Calculated properties

[WO3(C6H5O3)(OH)]2- (solvent: water), distorted octahedral, singlet, ligand bound by 1 carbonyl O and 1 phenolic O; ligand, in any protonation state: maltolate / ωB97M-V/SMD//B3LYP-D4 with no outer waters / bond order (Wiberg) between W and the ligand phenolic O 0.34 / Wiberg bond order between W and the ligand's carbonyl O 0.22 / minimum W=O Wiberg bond order 1.34 / maximum W–O(oxo) Wiberg bond index (WBI) 1.43 / WBI(W–OH) 0.50